Calculated properties

RPBE on rescaled r2SCAN geometries run on an extra H atom in amorphous W36Si14N50, mean over cells, without zero-point energy (remark: not checked against measurements; for H in metallic glasses such barriers are mostly above the measured ones; a learned potential made the glass) finished: per-atom permeation barrier relative to gaseous H₂ = 1.30 eV
r2SCAN run on additional O atom in a-Ni₅₅W₄₅, in one cell, at the highest saddle of the easiest endless path, with nearby atoms W 1.99, W 2.00, W 2.03, Ni 2.28, W 2.39 Å away, without zero-point energy (remark: not checked against measurements; for H in metallic glasses such barriers are mostly above the measured ones; a learned potential made the glass) finished: activation energy of permeability (per atom, from triplet-state O₂ gas) = -0.47 eV, activation energy of the diffusion coefficient = 1.88 eV
RPBE on rescaled r2SCAN geometries run on additional O atom in a-Hf₄₁Si₁₁N₄₈, single-cell result, rate-determining transition state of the easiest path percolating through the periodic cell, local environment Si 1.90, Hf 2.02, Hf 2.15 Å, without zero-point energy (remark: not checked against measurements; the glass itself settled at a saddle, which makes this unsure; for H in metallic glasses such barriers are mostly above the measured ones; a learned potential made the glass) finished: activation energy of permeability (per atom, from triplet-state O₂ gas) = -2.04 eV
RPBE on rescaled r2SCAN geometries run on additional Br atom in a-W₂N, mean of the supercells, without zero-point correction (remark: not checked against measurements; the glass itself settled at a saddle, which makes this unsure; an unconverged hop may be higher; leaves out a cell with no converged saddle; for H in metallic glasses such barriers are mostly above the measured ones; a learned potential made the glass) finished: per-atom permeation barrier relative to gaseous Br₂ = 5.64 eV
RPBE on rescaled r2SCAN geometries run on additional F atom in a-Ir₄₅Ta₅₅, without zero-point correction, top of the lowest-barrier long-range migration path in one cell, tantalum neighbors at 2.04, 2.09 and 2.26 Å (remark: not checked against measurements; for H in metallic glasses such barriers are mostly above the measured ones; a learned potential made the glass) finished: per-atom permeation barrier relative to gaseous F₂ = 0.12 eV, activation energy of the diffusion coefficient = 2.44 eV
PBEsol on rescaled r2SCAN geometries run on additional H atom in a-Ti₄₇N₃₃O₂₀, in one cell, at the highest saddle of the easiest endless path, with nearby atoms Ti 1.74, N 2.31, O 2.32 Å away, without zero-point energy (remark: not checked against measurements; for H in metallic glasses such barriers are mostly above the measured ones; a learned potential made the glass) finished: per-atom permeation barrier relative to gaseous H₂ = 1.07 eV, activation energy of the diffusion coefficient = 1.82 eV
RPBE on rescaled r2SCAN geometries run on additional B atom in a-Ti₄₂Si₈N₅₀, in one cell, at the highest saddle of the easiest endless path, with nearby atoms N 1.39, Si 1.90, Si 2.14, Ti 2.15 Å away, without zero-point energy (remark: not checked against measurements; a cell of the glass isn't fully settled; the settled glass's own saddles weren't calculated, which makes the barrier unsure; for H in metallic glasses such barriers are mostly above the measured ones; a learned potential made the glass) finished: permeation activation energy per atom, referred to the α-rhombohedral B reference state = 2.06 eV